MnCo₂Ga₃ (P4/mmm), neutral vacancy on the Mn sublattice, Mn-rich regime | r²SCAN | defect formation energy 0.8 eV
La₉Ni₅O₁₉ (Fmm2), neutral vacancy on the O sublattice, O-rich regime | r²SCAN | defect formation energy 2.8 eV
zircon gadolinium vanadate, neutral vacancy on the O sublattice, O-rich regime | r2SCAN+U | defect formation energy 5.6 eV
lithium rhodate(IV) (C2/m), neutral vacancy on the O sublattice, O-rich regime | r²SCAN | defect formation energy 2.6 eV
Cu₃Ru₄O₁₂ (Im-3), neutral vacancy on the O sublattice, O-rich regime | r²SCAN | defect formation energy 3.4 eV
Ag₂Al₂Te₃S (C2), neutral vacancy on the S sublattice, S-rich regime | r²SCAN | defect formation energy 3.1 eV
La₂Rh₃Si₅ (Ibam), neutral vacancy on the La sublattice, La-rich regime | r²SCAN | defect formation energy 4.8 eV
ScTi₄N₆ (C2/m), neutral vacancy on the N sublattice, N-rich regime | r²SCAN | defect formation energy 2.6 eV
delafossite AgInO2 (R-3m), neutral O vacancy, O-rich | HSE06 | defect formation energy 3.2 eV
ThUCu₄Si₄ (P4/mmm), neutral vacancy on the Cu sublattice, Cu-rich regime | r²SCAN | defect formation energy 1.0 eV
rutile molybdenum dioxide (P4₂/mnm), neutral vacancy on the Mo sublattice, Mo-rich regime | r2SCAN+U | defect formation energy 5.0 eV
CsAuSe₂ (P4/mbm), neutral vacancy on the Se sublattice, Se-rich regime | r²SCAN | defect formation energy 1.8 eV
HfNb2C2 (Immm), neutral C vacancy, C-rich | r²SCAN | defect formation energy 2.6 eV
tetragonal GeS2 (I-42d), neutral Ge vacancy, Ge-rich | r2SCAN+rVV10 | defect formation energy 3.4 eV
Sr₄GeN₄ (C2/c), neutral vacancy on the N sublattice, N-rich regime | r²SCAN | defect formation energy 2.2 eV
BaPd₂Zn₃ (P6/mmm), neutral vacancy on the Ba sublattice, Ba-rich regime | r2SCAN+rVV10 | defect formation energy 2.5 eV